Computed values

LaSiBO5 in P31 by HSE => formation energy per atom -3.14 eV atom⁻¹
WAl5 in P6322 by r²SCAN => formation energy per atom -0.18 eV atom⁻¹
β-Zr in No. 229 by r²SCAN => formation energy per atom 0.13 eV atom⁻¹
MgMnO4 in Cmcm by r2SCAN+U => formation energy per atom -1.74 eV atom⁻¹